Simulation summary

At the HISS level, Ni₃SnN (space group No. 221) (remark: without LO-TO splitting) shows a highest-frequency Γ mode without LO–TO splitting of 580 cm⁻¹.